compound; system; functional; remark; result
amorphous SiO2 with an OH coverage of 4.1 nm⁻²; etch step (*O)2Si(OH)2 + HF(g) → (*O)SiF(OH)2 + *OH (HF breaking the Si-O back bond, with a neighbouring group of the surface as the proton's relay), one Si at the site coordinated before the step to O at 1.60, 1.63, 1.64 and 1.64 Å, 1.45 nm² simulation cell; r2SCAN+rVV10; "not checked against measurements; one patch of a glass that a learned potential made; one site of one small amorphous model; the surface is metastable, as it has a lower form"; reactant adsorption energy before reaction (negative means binding) -0.78 eV
Si(111), with one H on each top Si atom; "etch step (*Si)SiI3 + I(g) → *Si• + SiI4(g) (I• breaking the last Si-Si back bond; once the site has reacted with 2 HI), 1.15 nm² cell"; HSE06-D3(BJ)//r2SCAN+rVV10 with a ωB97M-V cluster correction; "not checked against measurements; without the halogen atom's spin-orbit coupling"; reactant adsorption energy before reaction (negative means binding) -0.43 eV
clean buckled-dimer Ge(100)-p(2×2); reaction MgCp2 → Mg(C5H5)* + C5H5* (dissociative adsorption), cell cross-section 1.28 nm² parallel to the surface; rev-vdW-DF2//r2SCAN+rVV10; not checked against measurements; "reactant adsorption energy (negative if bound) -0.76 eV; E_rxn (product vs. separated reactants) -0.70 eV; best-site reaction energy, separated reactants to product (best of the sites found) -1.08 eV"